LAK on r²SCAN geometries run on a-InGaO (In:Ga = 1:1), O atom (bonded to 2 In and 2 Ga at 1.88 to 2.26 Å), quenched structure 8, no defects (remark: such values missed their lab check; a learned potential made the glass) finished: NQCC C_Q for ¹⁷O = 2.17 MHz
ωB97M-V/SMD//B3LYP-D4 run on Hf–N bond breaking by HF2⁻(aq) in the HfF3-NHHf(OH)3 cluster model of an oxidized Hf nitride surface, with 3 extra explicit water molecules and 1 M etchant, route where the new group first attaches to the metal (remark: this method missed its lab check; includes the metal's uptake of water; the metal may hold too few waters; forms with a further bridge, which can be much lower, were left out) finished: electronic energy of the product complex relative to the isolated reactants = -423.7 kJ/mol
PBEsol on HSE06 geometries run on sapphire (Al2O3), F at the O position neighboring F at the O position (F_{O}–F_{O}), charge -1, spin 1/2, about C1 symmetry, nucleus: O with 4 Al at 1.80 to 2.06 Å, 2.97 Å from the atom with the most spin (remark: this charge is never the stable one) finished: ¹⁷O hyperfine coupling (Axx + Ayy + Azz)/3 = -84.6 MHz, ¹⁷O anisotropic hfi parameter (A∥ − a)/2 = -7.71 MHz, local spin population from Voronoi analysis = 0.064 electrons
PBEsol on rescaled r²SCAN geometries run on Os2Al3 (#139), free-standing 0.36 nm thick (101) film, 6 atomic planes thick, aluminum outermost on each side, initially 0.59 Å from the aluminum plane beneath, conduction along [1-1-1] at 300 K (remark: not checked against measurements) finished: G_ball/W = 1.31 G₀/nm, area-normalized ballistic conductance = 0.279 ×10¹⁵ S/m², ratio of ballistic conductance per cross-sectional area to that of the bulk = 0.900, (σ/τ)/(σ/τ)_bulk at equal constant τ = 0.517